Calculations on a thin film exposing the (001) face of Pb8Te (about 10 Å thick, with tin in place of the outermost lead) with rev-vdW-DF2 yield a density of states within about 0.2 eV of the Fermi level of 0.528 states/eV per atom.
Calculations on a carbon-on-nitrogen substitution (C(N)) (site 6 of 6) in HfZr4TiN6 (P4mm) (1 of 24 replaced) with HSE06 hybrid DFT yield a density of states within about 0.4 eV of the Fermi level of 0.288 states/eV per atom.
Calculations on the (110) surface of ordered CoGa0.75Al0.25 (P4/mmm) (film thickness 6.0 Å) with HISS (remark: doubtful: it includes the strain energy of another functional's geometry) yield a surface energy of 2.11 J/m2.
With BEEF-vdW, we obtain for a phosphorus-on-sulfur substitution (P(S)) in Y6ZnTe3S2 (C2/m) (1 of 6 replaced) a density of states within about 0.4 eV of the Fermi level of 0.439 states/eV per atom.